DFT results

* (001) superlattice composed of the perovskites SrTiO3 and SrHfO3, alternating 2 and 2 cation planes, zero stress: HSE06 on r²SCAN+rVV10 geometries (remark: not checked against measurements) excess energy over a mechanical mixture of 0.5 perovskite SrTiO3 and 0.5 perovskite SrHfO3 53.3 meV per formula unit